First-principles data

When a lutetium–copper defect pair (Lu_Hf–Cu_i) in monoclinic hafnium oxide in P21/c, #14 (charge -1, spin 1/2, about C1 symmetry, nucleus: Cu with 4 O at 1.96 to 2.34 Å, 3 Hf at 2.59 to 2.74 Å and 1 Lu at 2.64 Å, part of the defect and with the most spin) is calculated with r2SCAN on HSE06 geometries (remark: transition-metal guests' couplings missed their lab check; this charge is never the stable one), the copper-63 isotropic hyperfine parameter is 2029 MHz and the axial hyperfine parameter b of copper-63 (A∥ = a_iso + 2b) is 42.8 MHz.